Calculated properties

Task: estimate the r2SCAN result for Al$_5$RhCr (space group P4/mmm, no. 123).
Answer: mean interband ε2 from 800 to 2500 nm 25

Task: estimate the r2SCAN result for ZrTiCu (space group I4mm).
Answer: mean interband ε2 from 800 to 2500 nm 42

Task: estimate the r2SCAN result for Al$_6$CoLa (space group P4/mmm, no. 123).
Answer: mean interband ε2 from 800 to 2500 nm 32

Q: What does r2SCAN give for Ga$_6$Ti (space group P6$_3$/mmc, no. 194)?
A: The mean interband ε2 from 800 to 2500 nm is 48.

Q: What does r2SCAN+rVV10 give for AuEuSb (space group P6$_3$/mmc, no. 194)?
A: The mean interband ε2 from 800 to 2500 nm is 14.

Q: What does r2SCAN give for Au$_2$Cu$_2$Pd (space group Cmc2$_1$, no. 36)?
A: The mean interband ε2 from 800 to 2500 nm is 20.

Q: What does r2SCAN give for AlCaSi (space group P6$_3$/mmc, no. 194)?
A: The mean interband ε2 from 800 to 2500 nm is 16.

Task: estimate the r2SCAN result for AlRhTi$_2$ (space group I4/mmm, no. 139).
Answer: mean interband ε2 from 800 to 2500 nm 48